First-principles data

Crystal	Space group	Method	Result
Ga₂PAs	P4̄m2	GFN1-xTB (tight binding)	softest optical mode frequency at q = 0 (negative if unstable) 59.28 1/cm
Ca3GeO5	P-43m	DFT-PBEsol	softest optical mode frequency at q = 0 (negative if unstable) 152.4 1/cm; ⟨ε_∞⟩ 3.609; n_∞ (orientational average) 1.900; birefringence Δn (n_e − n_o) 0.000
MgZrPd	P6̄2m	hybrid DFT (HSE06)	softest optical mode frequency at q = 0 (negative if unstable) 86.83 1/cm
Pu₄BiAs₃	Pm3̄m	PET-OMat-S (machine-learned potential)	softest optical mode frequency at q = 0 (negative if unstable) 40.71 1/cm
Pd5Ag2Te	I4mm	SevenNet-0 (machine-learned potential)	softest optical mode frequency at q = 0 (negative if unstable) 23.16 1/cm
LiRhNiGa	F4̄3m	DFT-PBEsol	softest optical mode frequency at q = 0 (negative if unstable) 190.7 1/cm
CuSF	C2/m	rVV10	softest optical mode frequency at q = 0 (negative if unstable) -58.18 1/cm
CaCd2P2	P-3m1	DFT-PBEsol	softest optical mode frequency at q = 0 (negative if unstable) 76.12 1/cm